- pristine TiN(100), W(CO)6 adsorbed on a full inhibitor layer of aniline (bound by aniline → C6H6N* + ½ H2; 4.5 per nm²), in-plane cell area 1.78 nm²: optB88-vdW//r2SCAN+rVV10 (remark: not checked against measurements; its electronic state is in doubt) ΔE_ads for the molecularly adsorbed state (negative = stable) -0.42 eV
- bare amorphous HfO2 substrate, (cyclopentadienyl)tris(dimethylamido)hafnium adsorbed, in-plane cell area 1.19 nm²: r2SCAN+rVV10 (remark: crowded by its periodic images; one patch of a glass that a learned potential made) nearest-neighbor distance from the molecule's N to surface Hf 2.19 angstrom, nearest-neighbor distance from the molecule's Hf to surface O 2.18 angstrom, nearest-neighbor distance from the molecule's C to surface Hf 2.70 angstrom, maximum relative elongation of the molecule's Hf–N bonds on adsorption 14 %, Bader net charge of the adsorbate 0.17 e
- amorphous SiO2 with 4.1×10¹⁴ OH/cm², reaction [C2H3O2]* + RuCpEt(CO)2 → [C2H3O2]Ru(C5H5)Et(CO)* + CO (RuCpEt(CO)2 = dicarbonyl(cyclopentadienyl)(ethyl)ruthenium) at a full inhibitor layer of acetic acid (bound by AcOH + OH* → C2H3O2* + H2O; 3.4 per nm²), in-plane cell area 1.45 nm²: r2SCAN+rVV10 (remark: not checked against measurements; one patch of a glass that a learned potential made; the slab has a lower form) reaction energy from the separated reactants to the adsorbed products 1.07 eV, ΔE, separated reactants → separated products 1.28 eV